monoclinic Se1 Te5(100) surface [C2], film thickness 5.9 Å
functional: PBEsol
E_vac − E_CBM: 5.00 eV